Formula & Symmetry & Functional & Result \\
\hline
orthorhombic NiFeOF3 & Pmn21, #31 & r2SCAN+U & magnetization M 0.00 Bohr magnetons per atom \\
orthorhombic VNi4Si & Pmn21, #31 & r2SCAN & E_form -0.34 eV atom⁻¹ \\